Relaxed structures from a DFT study of Sn on Hf's site next to Zr on Hf's site in HfO2 (P21/c)

They can include metastable forms, forms that only their symmetry keeps from distorting, and reference structures, such as a clean host or a free molecule. Many lattices were held, and may come from another functional. Learned potentials proposed many of the starting structures, and made any amorphous part.

A supercell with the defect (46 Hf, 96 O, 1 Sn and 1 Zr atoms, charge -2), relaxed in r2SCAN:
144
Lattice="-4.2489 10.3633 -5.2169 4.2489 10.3633 5.2169 11.0918 -5.1816 -5.2374" pbc="T T T"
Sn 7.856 5.346 -8.93
O 5.982 6.649 -7.792
O 6.708 9.07 -7.739
O 6.479 3.686 -7.647
O 8.481 0.874 -7.052
O 3.309 6.009 -7.008
O 8.484 11.263 -7.037
O 8.535 6.079 -6.899
Hf 5.089 4.974 -6.756
Hf 5.097 10.129 -6.766
Hf 7.285 2.349 -6.315
Hf 2.196 7.549 -6.317
Hf 7.281 7.543 -6.311
O 8.971 -1.664 -6.027
O 9.014 3.447 -6.049
O 3.891 3.469 -6.012
O -1.203 8.631 -6.035
O 3.916 8.624 -6.038
O 9.016 8.662 -6.032
O 10.719 -3.782 -5.534
O 10.846 1.274 -5.353
O 5.725 1.25 -5.341
O 0.637 6.416 -5.344
O 5.722 6.418 -5.272
O 10.873 6.446 -5.323
O 0.629 11.601 -5.337
O 5.718 11.61 -5.347
O 10.843 11.557 -5.343
O 6.227 3.922 -5.088
O 1.123 9.093 -5.118
O 6.217 9.105 -5.124
O 8.043 1.713 -4.404
O 2.924 6.919 -4.403
O 8.02 6.935 -4.377
O 2.924 12.087 -4.414
O 8.032 12.075 -4.432
O -2.173 12.26 -4.441
Hf 9.758 2.808 -4.153
Hf 9.742 13.174 -4.157
Hf 9.798 -2.41 -4.144
Hf 4.66 2.815 -4.139
Hf -0.426 7.958 -4.14
Hf 4.657 7.983 -4.138
Hf 9.76 7.985 -4.148
Zr -0.455 13.188 -4.141
Hf 4.646 13.16 -4.147
Hf 6.879 0.201 -3.699
Hf 11.984 0.229 -3.718
Hf 1.767 5.39 -3.7
Hf 6.862 5.399 -3.697
Hf 11.979 5.407 -3.708
Hf 1.749 10.564 -3.689
Hf 6.868 10.574 -3.715
Hf 11.981 10.573 -3.73
Hf 6.865 15.761 -3.711
O 8.598 -0.882 -3.425
O 3.495 4.334 -3.435
O 8.587 4.321 -3.439
O -1.386 9.508 -3.376
O 3.5 9.514 -3.44
O 8.583 9.491 -3.429
O 3.482 14.679 -3.441
O 8.561 14.687 -3.434
O 10.404 11.62 -2.763
O 5.308 1.331 -2.729
O 10.402 1.339 -2.744
O 0.194 6.508 -2.723
O 5.298 6.528 -2.705
O 10.388 6.507 -2.738
O 0.219 11.705 -2.694
O 5.311 11.694 -2.744
O 5.282 16.883 -2.739
O 5.796 -1.341 -2.506
O 5.793 3.844 -2.501
O 10.884 3.848 -2.524
O 0.677 3.856 -2.507
O 0.811 9.015 -2.464
O 5.802 9.026 -2.516
O 10.9 9.007 -2.52
O 0.695 14.236 -2.48
O 5.782 14.199 -2.512
O 7.614 0.847 -1.802
O 2.501 0.861 -1.802
O 7.598 6.028 -1.785
O 2.511 6.054 -1.808
O 12.703 6.068 -1.843
O 2.528 11.242 -1.808
O 7.616 11.229 -1.814
O 2.507 16.388 -1.802
Hf 4.215 -0.223 -1.525
Hf -0.9 4.963 -1.516
Hf 4.24 4.976 -1.526
Hf 9.33 4.965 -1.536
Hf -0.865 10.141 -1.488
Hf 9.341 10.145 -1.548
Hf 4.233 10.153 -1.542
Hf -0.9 15.326 -1.517
Hf 4.226 15.325 -1.538
Hf 1.32 2.385 -1.098
Hf 6.437 2.363 -1.097
Hf 11.531 2.382 -1.107
Hf 1.345 7.554 -1.085
Hf 6.437 7.559 -1.092
Hf 11.554 7.561 -1.097
Hf 1.332 12.741 -1.086
Hf 6.45 12.743 -1.098
Hf 1.303 17.927 -1.103
O 3.073 3.484 -0.868
O 8.161 3.435 -0.839
O 13.133 3.549 -0.803
O 3.074 8.643 -0.811
O 8.161 8.63 -0.828
O 3.06 13.817 -0.82
O 4.868 6.446 -0.103
O 9.972 6.441 -0.13
O 4.885 11.62 -0.143
O 0.1 19.293 -0.093
O 5.395 3.944 0.093
O 10.438 3.929 0.101
O 0.243 3.963 0.1
O 0.244 9.107 0.122
O 5.38 9.114 0.08
O 10.463 9.112 0.099
O 0.26 14.258 0.118
O 5.367 14.282 0.107
O 2.075 6.928 0.812
O 7.176 6.918 0.81
O 12.279 6.913 0.797
O 2.093 12.07 0.796
O 7.19 12.092 0.802
O 2.06 17.287 0.808
Hf 3.804 8.001 1.08
Hf 8.905 7.989 1.073
Hf 3.801 13.167 1.078
Hf 6.007 5.401 1.527
Hf 6.013 10.578 1.5
O 2.648 4.389 1.782
O 2.604 9.489 1.803
O 7.745 9.504 1.786
O 2.617 14.666 1.798
O 4.463 11.69 2.432
O 4.442 6.537 2.5
O 4.958 9.045 2.654
Hf 3.351 10.151 3.687
